compound	symmetry	case	functional	remark	r2SCAN E$_{act}$ for surface dissociation of H$_{2}$ (gas-phase initial state) [eV]	r2SCAN saddle-point energy for H$_{2}$ dissociation [eV]
intermetallic Rb$_{3}$Tl$_{3}$Bi$_{2}$	Cmcm, No. 63	(010) surface	DFT-r2SCAN	on (010), next to Rb and Tl	0.932	0.93